Simulation summary

Σ61 (954)[-111] symmetric tilt grain boundary in bcc W | r2SCAN meta-GGA | closest W-W approach: 2.53 Å